{"formula": "monoclinic V2SeS3H2", "sg": "Pm", "xc": "r2SCAN+D3(BJ)", "onset of strong absorption (10 per μm) [eV]": 2.102, "reflectance at 589 nm [%]": 46.66, "refractive index at 589 nm": 5.266, "extinction coefficient at 589 nm": 0.476, "refractive index at 193 nm": 1.003, "extinction coefficient at 193 nm": 2.068}
{"formula": "tetragonal NbIr", "sg": "P4/mmm", "case": "Ni_Ir defect, 1 in 16", "xc": "DFT-HSE06", "density of states within about 0.4 eV of the Fermi level [states/eV per atom]": 0.617}
{"formula": "orthorhombic Ga2Al3As3Sb2", "sg": "Imm2", "case": "(100) surface plane, 6.2 Å film", "xc": "DFT (LDA)", "remark": "doubtful", "work function [eV]": 4.90}
{"formula": "monoclinic Hf3VS4Se4", "sg": "Pm", "case": "2D sheet, 1 layer", "xc": "DFT (LDA)", "work function [eV]": 5.85}
{"formula": "orthorhombic NaAuGe", "sg": "Imm2", "case": "Vac_Na^0 defect (site 2 of 2), 24-atom cell", "xc": "DFT-PBEsol", "density of states within about 0.4 eV of the Fermi level [states/eV per atom]": 0.343}
{"formula": "orthorhombic La2AsTe", "sg": "Pmmn", "xc": "DFT-r2SCAN", "bulk modulus [GPa]": 62}
{"formula": "trigonal FeCo8Ni3", "sg": "P-31m", "xc": "DFT-HSE06", "magnetic moment [μB/atom]": 1.68}
{"formula": "Li2TlAsI6", "sg": "R-3", "xc": "MS0", "hole mass (harmonic mean over directions) [m_e]": 0.574}
{"formula": "tetragonal KCuSi2", "sg": "P4/mmm", "xc": "MS2", "electron effective mass [m_e]": 0.48}
{"formula": "Ti3Zn2O", "case": "(001)-oriented slab, about 8 Å thick (on the ordered crystal's own axes), with Cr for the outermost Ti", "xc": "DFT-PBEsol", "work function [eV]": 4.08}
{"formula": "trigonal Ba3YFe2O9", "sg": "P-3m1", "case": "Vac_Ba^0 defect (site 1 of 2), 30-atom cell", "xc": "DFT-PBEsol", "density of states within about 0.4 eV of the Fermi level [states/eV per atom]": 0.259, "spin polarisation near the Fermi level [%]": -66.38, "net spin moment of the cell [μB]": 12, "largest spin moment on one atom [μB]": 2.102}
{"formula": "trigonal RbGaSbH", "sg": "P3m1", "xc": "DFT-HSE06", "calculated band gap [eV]": 1.35}